{"compound": "LaTiPt2Zn", "space_group": "I-4m2", "system": "(100) face, thickness t = 6.0 Å", "method": "DFT-r2SCAN", "average distance from each atom to its closest neighbor [Å]": 2.638, "extent of the slab's atomic coordinates along the surface normal [Å]": 4.100, "shortest interatomic distance [Å]": 2.478}
{"compound": "D0c Pt3Al", "system": "Au substituting for Pt (Au(Pt)) (site 1 of 2), site fraction 1/24", "method": "HSE12", "electronic DOS in a window of about ±0.4 eV centered on the Fermi energy [states/eV per atom]": 0.358}
{"compound": "Ti2Ga", "space_group": "I4/mmm", "method": "DFT (LDA)", "electronic DOS in a window of about ±0.4 eV centered on the Fermi energy [states/eV per atom]": 0.860}
{"compound": "Cd4Zn4Se7Te", "space_group": "Pmm2", "system": "neutral Zn monovacancy (V(Zn)) (site 1 of 4), 32-site supercell, all Δμ = 0 relative to the elemental phases", "method": "DFT-r2SCAN", "energy of formation [eV]": 3.50}
{"compound": "LaAg5", "space_group": "F-43m", "system": "neutral B interstitial defect (B(i)), cell size N_atoms = 24", "method": "OFR2", "electronic DOS in a window of about ±0.4 eV centered on the Fermi energy [states/eV per atom]": 0.471}
{"compound": "lanthanum indate", "space_group": "P21/m", "system": "(010) face, thickness t = 4.1 Å", "method": "DFT-r2SCAN", "surface energy per unit area [J/m2]": 0.91}
{"compound": "TaMo3Rh2Co2", "space_group": "Fmm2", "method": "DFT-r2SCAN", "atomic volume [Å3/atom]": 13.9}
{"compound": "Cd3ZnTe2Se2", "space_group": "C2", "method": "DSH", "calculated band gap E_g [eV]": 1.85}
{"compound": "KAuBr6", "space_group": "P-1", "system": "neutral K monovacancy (V(K)), 32-site supercell, all Δμ = 0 relative to the elemental phases", "method": "DFT-PBEsol", "energy of formation [eV]": 4.45}
{"compound": "Au7Al3", "space_group": "P63mc", "system": "Cd substituting for Al (Cd(Al)), site fraction 1/12", "method": "r²SCAN+SOC", "remark": "doubtful: it includes the strain energy of another functional's geometry", "energy of substitution [eV]": 0.73}
{"compound": "Ti4Pt3NiGe4", "space_group": "P-4m2", "system": "B substituting for Ge (B(Ge)) (4-fold site), 25% B doping", "method": "DFT-PBEsol", "calculated width of the largest electronic gap close to E_F [eV]": 0.609, "calculated highest occupied to lowest unoccupied eigenvalue gap [eV]": 0.000}
{"compound": "laitakarite (Bi4Se3)", "system": "W substituting for Bi (W(Bi)) (3-fold site), site fraction 1/16", "method": "r²SCAN+rVV10", "a [Å]": 4.317, "length of lattice vector c [Å]": 38.62, "mean dopant-site bond length (CN = 3) [Å]": 2.755, "relative variation of the volume per atom [%]": -2.977}
{"compound": "MnRh6Al5", "space_group": "Cmmm", "method": "PBEsol+DMFT", "largest long-lived d-shell local moment in the paramagnetic state [μ_B]": 3.972, "largest instantaneous d-electron local moment [μ_B]": 4.073}
{"compound": "ZrVO4F", "space_group": "C2/m", "system": "neutral F monovacancy (v(F)), cell size N_atoms = 28", "method": "DFT-HSE06", "calculated width of the largest electronic gap close to E_F [eV]": 3.259, "calculated highest occupied to lowest unoccupied eigenvalue gap [eV]": 0.336, "total magnetization of the cell [μ_B]": 1, "maximum local spin moment [μ_B]": 0.380}
{"compound": "HfTiCu", "space_group": "P4/nmm", "system": "(110) face, thickness t = 4.3 Å", "method": "r²SCAN+rVV10", "surface energy per unit area [J/m2]": 2.24}
{"compound": "niobium diselenide", "space_group": "P-6m2", "system": "Sn substituting for Se (Sn(Se)) (site 4 of 4), site fraction 1/24", "method": "SevenNet-0 (machine-learned potential)", "remark": "doubtful: it includes the strain energy of another functional's geometry", "energy of substitution [eV]": 1.44}
{"compound": "Ti2Pt2Pd", "space_group": "P4/mbm", "system": "Zn substituting for Pt (Zn(Pt)), site fraction 1/12", "method": "DFT-r2SCAN", "electronic DOS in a window of about ±0.4 eV centered on the Fermi energy [states/eV per atom]": 0.630}
{"compound": "Zr2Al3", "system": "(110) film, approximately 9 Å thick, {210} in cubic notation, with gallium replacing the outermost aluminum", "method": "DFT-HSE06", "electronic DOS in a window of about ±0.2 eV centered on the Fermi energy [states/eV per atom]": 0.520}
{"compound": "TiAuAl", "space_group": "I4mm", "system": "(100) surface, 8.8 Å film", "method": "DFT-HSE06", "electronic DOS in a window of about ±0.2 eV centered on the Fermi energy [states/eV per atom]": 0.487}
{"compound": "rock-salt tin selenide", "space_group": "Fm-3m", "system": "neutral Sn monovacancy (V(Sn)), cell size N_atoms = 32", "method": "DFT-PBEsol", "calculated highest occupied to lowest unoccupied eigenvalue gap [eV]": 0.000}
{"compound": "Sr2Rh4Sn3Bi", "space_group": "P-4m2", "system": "neutral Sr monovacancy (V(Sr)), 30-site supercell, all Δμ = 0 relative to the elemental phases", "method": "DFT-HSE06", "remark": "doubtful: it includes the strain energy of another functional's geometry", "energy of formation [eV]": 3.45}
{"compound": "Pd4Ni2Ge2Si", "space_group": "Amm2", "system": "neutral Pd-on-Si antisite defect (Pd(Si)), cell size N_atoms = 36", "method": "HSEsol", "electronic DOS in a window of about ±0.4 eV centered on the Fermi energy [states/eV per atom]": 0.293}
{"compound": "CuCr2Te4", "space_group": "I41/amd", "system": "Bi substituting for Cu (Bi(Cu)), site fraction 1/4", "method": "r²SCAN+rVV10", "electronic DOS in a window of about ±0.4 eV centered on the Fermi energy [states/eV per atom]": 0.288, "DOS spin polarization near E_F [%]": 30.56, "total magnetization of the cell [μ_B]": 22.75, "maximum local spin moment [μ_B]": 3.278}
{"compound": "Sr2HfPbO6", "space_group": "P21/c", "method": "DFT-HSE06", "calculated width of the largest electronic gap close to E_F [eV]": 4.002, "calculated highest occupied to lowest unoccupied eigenvalue gap [eV]": 4.002}
{"compound": "Cu2NiSnO4", "space_group": "P2/m", "system": "neutral Ni monovacancy (V(Ni)), cell size N_atoms = 32", "method": "DFT-r2SCAN", "total magnetization of the cell [μ_B]": 4, "maximum local spin moment [μ_B]": 1.611}
{"compound": "ScHf2NbO8", "space_group": "C2", "system": "F substituting for O (4-fold site), 1 in 16", "method": "r²SCAN+rVV10", "total magnetization of the cell [μ_B]": 1}
{"compound": "ZrPtSSe3", "space_group": "Pm", "system": "neutral S-on-Pt antisite, 24-atom cell, from the pure elements", "method": "rVV10", "energy of formation [eV]": 2.02}
{"compound": "Hf2As", "space_group": "P4/nmm", "method": "DFT-PBEsol", "remark": "doubtful", "reflectivity R(λ = 589 nm) [%]": 50.88, "optical extinction coefficient at a wavelength of 589 nm": 2.880}
{"compound": "MoCoGa", "space_group": "F-43m", "method": "DFT-HSE06", "calculated band gap E_g [eV]": 0.32}
{"compound": "Ag8Cu", "space_group": "P-31m", "system": "(0001) face, thickness t = 20.8 Å", "method": "HSE03", "remark": "doubtful: it includes the strain energy of another functional's geometry", "surface energy per unit area [J/m2]": 0.76}
{"compound": "Ta5W4Pt", "space_group": "P4/mmm", "method": "DFT (LDA)", "electronic DOS in a window of about ±0.2 eV centered on the Fermi energy [states/eV per atom]": 0.698}
{"compound": "Fe3Ga2", "system": "(10-11) film, around 8 Å in thickness", "method": "DFT-HSE06", "electronic DOS in a window of about ±0.2 eV centered on the Fermi energy [states/eV per atom]": 0.246, "DOS spin polarization near E_F [%]": 11.68, "maximum local spin moment [μ_B]": 3.074}